DFT results

- NaMo6Se8 (R-3), neutral Se vacancy (next to 4 Mo), 30-atom cell: hybrid DFT (HSE06) (remark: doubtful: the average over energy may be far from the value at the Fermi level itself, and can even change the other way) average DOS within approximately ±0.4 eV of the Fermi level 0.220 states/eV per atom
- Fe3Al2B2 (Cmmm), (100) surface, 4.3 Å film: hybrid DFT (HSE06) (remark: doubtful) workfunction 4.22 eV
- CoPd3Zr2Si4 (C222): PET-OMat-S (machine-learned potential) polycrystalline transverse sound velocity 2.917 km s⁻¹, elastic Debye temperature θ_D 391.4 K
- Rb2K2OBr2 (I4/mmm): DFT (LDA) formation enthalpy -1.82 eV atom⁻¹
- Ta2Nb, (10-10)-oriented film, about 12 Å thick ({211} on the underlying cubic axes), with V for the outermost Ta: DFT (PBEsol) workfunction 4.02 eV
- Sc2Al3InTe8 (C2/m, monoclinic): BLYP average DOS within approximately ±0.4 eV of the Fermi level 0.392 states/eV per atom
- LiLaGe2 (Pnma, orthorhombic), arsenic-for-germanium substitution (As_Ge) (4-fold site), 1 in 16: DFT (r2SCAN) ΔE_sub -0.37 eV
- NbRhNi2 (Pmmn): DFT (PBEsol) average DOS within approximately ±0.2 eV of the Fermi level 0.473 states/eV per atom, arithmetic mean of the Voigt and Reuss shear moduli 99.85 GPa, Young's modulus (Voigt–Reuss–Hill average) 264.1 GPa, ν_H 0.323, longitudinal sound speed in the polycrystalline material 6.108 km s⁻¹, polycrystalline transverse sound velocity 3.125 km s⁻¹
- BeZn2SSe2 (Imm2), (100) surface, 5.7 Å film: HLE17 theoretical smallest valence-to-conduction band gap at the same k-point 3.116 eV
- MgY4Ga3 (P4/mmm), Ag substituting for Mg, 1 in 4: PET-OMAD-S (machine-learned potential) ΔE_sub -0.51 eV
- Nb4B2SnGe (P-6m2, hexagonal): PET-OMat-S (machine-learned potential) mean atomic volume 15.9 Å³/atom
- Mg4In5Ga, (001)-oriented film, about 14 Å thick (on the ordered crystal's own axes), with Pb for the outermost In: hybrid DFT (HSE06) theoretical E_gap 0.00 eV